Simulation summary

[rMS-RPBEl] monoclinic As8Te3 [C2/m], neutral vacant As site (Va_As) (site 4 of 4), 33-atom supercell (remark: doubtful: the average over energy may be far from the value at the Fermi level itself, and can even change the other way): density of states within about 0.4 eV of the Fermi energy = 0.285 states/eV per atom
[HSE12s] CaYCuTe3 [P21/m], (010) surface, 4.2 Å film: calculated E_g (direct) = 2.312 eV